Computed values

Ce1 K2 La1 O4 (P2/m) by r2SCAN+U => me* 0.88 mₑ
Fr2NaLuI6 (Fm-3m) by r2SCAN+rVV10 => me* 1.20 mₑ
C15H9NO2 (P-1) by r2SCAN+rVV10 => me* 7.00 mₑ
Ba3 Lu2 O9 W1 (P-3m1) by r²SCAN => me* 1.20 mₑ